Compound, System, Theory, Remark, Defect transition level (+1/0) above EV of Si0.75Ge0.25 [eV], "Ec − E(+1/0), Si0.75Ge0.25 [eV]", Fermi level above the amorphous SiO2 VBM at which charge states +1 and 0 have equal formation energy [eV], "Thermodynamic transition level (+1/0), energy below the conduction band minimum of amorphous SiO2 [eV]"
SiO2 layer on Si0.75Ge0.25(110) strained to match silicon in-plane, "Si dangling bond (backed by three Si, a centre of the Pb family) near the interface, Si0.75Ge0.25 side of interface 2, d = 0.8 Å", hybrid DFT (HSE06), one site in one model; one charge is only metastable; this method failed its lab check on Si and SiC, -0.04, 0.94, 3.83, 3.65